orthorhombic Cd1 Ge1 S4 Zn1 (Imma, #74) / PBE / E_f: -0.39 eV/atom
orthorhombic Mo1 Re1 W2 (Ama2, #40) / PBEsol / E_f: 0.02 eV/atom